First-principles data

ωB97M-V/SMD//B3LYP-D4 run on intermediate in the aqueous cleavage of the In-O bond of In(OH)2(H2O)-OGa(OH)2(H2O) (a cluster model of an oxide of In, Ga, Zn or Sn, such as IGZO or ITO) by H3PO4, 3 further explicit waters, etchant at 1 mol/L, a path on which the metal first binds the new group; at this point: with the bond whole and a new group other than water on the metal finished: In–O(leaving group) Wiberg bond index = 0.32, net atomic charge of the indium centre from intrinsic atomic orbitals = 1.59 e, IAO partial charge of the leaving oxygen atom = -0.85 e
ωB97M-V/SMD//B3LYP-D4 run on first intermediate in the aqueous cleavage of the In-O bond of In(OH)2(H2O)-OSi(OH)3 (a cluster model of a silicate of In) by HCl, 3 further explicit waters, etchant at 1 mol/L, its parts already together, a path on which the metal first binds the new group; at this point: with the bond whole and a new group other than water on the metal finished: In–O(leaving group) Wiberg bond index = 0.41, net atomic charge of the indium centre from intrinsic atomic orbitals = 1.45 e, IAO partial charge of the leaving oxygen atom = -1.05 e, Wiberg bond index (WBI) for the new In-Cl bond = 0.66
ωB97M-V/SMD//B3LYP-D4 run on second transition state in the aqueous cleavage of the In-O bond of In(OH)2(H2O)-OSn(OH)3 (a cluster model of an oxide of In, Ga, Zn or Sn, such as IGZO or ITO) by HF with H3O⁺, 3 further explicit waters, etchant at 1 mol/L, its parts already together, a path on which the metal first binds the new group; at this point: In-O breaks finished: In–O(leaving group) Wiberg bond index = 0.11
ωB97M-V/SMD//B3LYP-D4 run on second activated complex formed as HF acts with H3O⁺ to break the In–O bond of InCl2(H2O)-OIn(OH)2(H2O) (a cluster mimicking In2O3) in aqueous solution, 3 further explicit waters, etchant at 1 mol/L, its parts already together, a path on which the metal first binds the new group; at this point: In-O breaks finished: In–O(leaving group) Wiberg bond index = 0.06, net atomic charge of the indium centre from intrinsic atomic orbitals = 1.37 e, IAO partial charge of the leaving oxygen atom = -0.90 e
ωB97M-V/SMD//B3LYP-D4 run on third intermediate in the aqueous cleavage of the In-O bond of In(OH)2(H2O)-OSi(OH)3 (a cluster model of a silicate of In) by H2O2 (keeping its O-O bond), 3 further explicit waters, etchant at 1 mol/L, a path on which the metal first binds the new group; at this point: with the bond whole and a new group other than water on the metal finished: In–O(leaving group) Wiberg bond index = 0.23, net atomic charge of the indium centre from intrinsic atomic orbitals = 1.57 e, IAO partial charge of the leaving oxygen atom = -0.89 e